DFT results

Q: What does DFT (r2SCAN) give for the (100) surface of HfTaSe4 (C2/m) (remark: on (100), next to Hf and Ta)?
A: The energy of dissociatively adsorbed H2 with adjacent fragments, using the r²SCAN functional is 1.62 eV.

Q: What does r2SCAN+D4 give for trigonal As3Te2Se (P-3m1, trigonal)?
A: The magnetic moment per atom is 0.00 Bohr magnetons per atom.

Q: What does r2SCAN0 give for triclinic FeSi15(CN2)8N16 (P1, triclinic) (remark: the magnetic order is undecided)?
A: The magnetic moment per atom is 0.07 Bohr magnetons per atom.

Task: estimate the DFT (r2SCAN) result for monoclinic KSr2Si4O10F (P21/c, monoclinic).
Answer: magnetic moment per atom 0.00 Bohr magnetons per atom

Q: What does DFT-PBEsol give for hexagonal Zr3Al3C5 (P63/mmc, hexagonal)?
A: The magnetic moment per atom is 0.00 Bohr magnetons per atom.

Task: estimate the DFT (r2SCAN) result for MoSi2-type Zr2Pd (I4/mmm, tetragonal).
Answer: rigidity modulus 50 GPa and E 134 GPa

Q: What does DFT (r2SCAN) give for a rhombohedral Ti2VMo2(01-15) slab (R-3m, rhombohedral)?
A: The surface formation energy is 2.38 J/m2.

Q: What does DFT (r2SCAN) give for triclinic Bi15Sc16NbO48 (P1, triclinic) (remark: the magnetic order is undecided)?
A: The magnetic moment per atom is 0.03 Bohr magnetons per atom.

Task: estimate the DFT (r2SCAN) result for Ni3Cu (I4/mmm).
Answer: largest site-resolved magnetic moment 0.75 Bohr magnetons, saturation magnetic polarisation Js 0.52 T, Fermi-level spin polarization magnitude 63 % and ferromagnetic stabilization energy relative to the lowest competing magnetic order 55 meV per magnetic atom

Task: estimate the DFT (r2SCAN) result for the (010) surface of Sc4O (Cmce).
Answer: surface formation energy 1.31 J/m2

Task: estimate the DFT (r2SCAN) result for a monoclinic Ba2Pd9Sb3(001) slab (C2/c, monoclinic).
Answer: surface formation energy 0.86 J/m2

Task: estimate the DFT (r2SCAN) result for the (001) surface of TiNbSbO6 (P-1).
Answer: ionization potential (IP) 6.17 eV